polar orthorhombic (space group No. 29) HfO<sub>2</sub> co-substituted with Al (12.5% of cation sites) and Ge (6.25% of cation sites) plus compensating O-site vacancies (3.12% of O sites) (fully relaxed (zero stress), one Hf<sub>26</sub>Al<sub>4</sub>Ge<sub>2</sub>O<sub>62</sub> SQS realization, single ferroelectric domain, Voigt axes 1 ∥ long lattice vector and 3 ∥ P counted from fluorite) was studied in r2SCAN+rVV10 (remark: not checked against measurements; the polar phase is strongly distorted), where its effective piezoelectric coefficient d33,f of a clamped film along c equals -6.42 pm/V.